| crystal | symmetry | theory | remark | top zone-centre optical mode [cm^-1] |
|---|---|---|---|---|
| NbRbS3 | Amm2 | SevenNet-l3i5 (machine-learned potential) | without LO-TO splitting | 410 |